Simulation summary

| Crystal | Space group | Method | Remark | Result |
|---|---|---|---|---|
| monoclinic Pd₅Bi₂Sb₂ | C2/m, no. 12 | r²SCAN | metallic, and in good metals electrons carry most of the heat | bulk/shear modulus ratio 5.13; longitudinal sound velocity 3.07 km/s; vt 1.21 km/s; Debye velocity 1.37 km/s; Debye temperature 150 K; amorphous limit of the lattice thermal conductivity 0.42 W/mK |
| TaNiAs2 | Pnma | r²SCAN | - | imaginary dielectric function ε2 (interband only) at 3 eV 14; imaginary dielectric function ε2 (interband only) at 5 eV 14 |